Calculated properties

La2CdSi2 (Immm); GGA-PBEsol; formation energy: -0.59 eV/atom
KLiF2 (R-3m, no. 166); r²SCAN; volume: 20.2 Å³/atom
ZnZrIrNi (F-43m), on the lattice of MgZrIrNi; BLYP+SOC; density of states within about 0.2 eV of the Fermi level: 0.685 states/eV per atom
BeCd2ZnTe4 (R3m, no. 160), +1% (0001) biaxial strain; GGA-PBEsol; calculated smallest direct gap: 1.006 eV
Mg5Se2Te3 (I-4m2, no. 119), uniaxial [001] strain of +1.6%; TM; energy relative to the unstrained cell: 0.429 meV/atom; uniaxial stress, positive in tension: 0.299 GPa
LaNaOSe (P4/nmm, no. 129); GGA-PBEsol; volume: 20.7 Å³/atom
MgIn2Se4 (I-42m, no. 121); LDA; volume: 26.6 Å³/atom
Sc4Se3SCl4 (Fmm2, no. 42); r²SCAN+D3(BJ); volume: 24.2 Å³/atom
InScB2Sb4 (I-42m); MACE-MPA-0 (machine-learned potential) (remark: doubtful: it relaxed to a cell whose proportions differ from the given one's by over 8%); formation energy: 0.16 eV/atom
SrNi2Cd (R-3m, no. 166); LDA; lowest optical phonon at the zone centre (negative if imaginary): 68.29 cm⁻¹
TiNbWAl9 (Fmm2); GGA-PBEsol; elastic Debye temperature: 603.9 K
rhombohedral Bi2Te3, under 1.5 GPa pressure; HSE06+D3(BJ); calculated band gap: 0.69 eV; vs experiment: Bi2Te3 (R-3m) at ambient pressure: band gap 0.15 eV (300 K)
Rh3CuAl4 (P4/mmm); MS1; calculated band gap: 0.00 eV
Y2Ag3 (I4/mmm); PET-MAD-S 1.6 (machine-learned potential); highest zone-centre vibration of the computed cell: 159.9 cm⁻¹
SnCGeSi5 (Pmm2, no. 25); r²SCAN (remark: without LO-TO splitting); highest zone-center phonon frequency: 670 cm-1
K2GaYO4 (P2/m, no. 10); LDA; volume: 13.5 Å³/atom